First-principles data

We ran GGA-PBEsol on the neutral oxygen self-interstitial (O(i)) in Sr4HfCoO8 in Cmmm (28-atom supercell, elemental reference states) and found that its formation energy is 0.3 eV.

When substitutional tantalum on the vanadium site (Ta(V)) (site 1 of 2) in HfV2MoO6 in R3 (substitution level 1/8) is calculated with r²SCAN (remark: doubtful), the theoretical widest gap near the Fermi level is 0.394 eV and the theoretical gap between filled and empty levels is 0.000 eV.

We ran LDA on Rb3RhClF5 in Cm (remark: doubtful: it includes the strain energy of another functional's geometry) and found that its energy of mixing from Rb3RhCl6 and Rb3RhF6 in the P-3m1 structure is 6.312 meV/atom.

When a (11-20)-cut slab of LaScSe2 (around 12 Å in thickness, indices relative to the ordered structure's axes, outermost La exchanged for Lu) is calculated with HSE, the work function is 2.9 eV.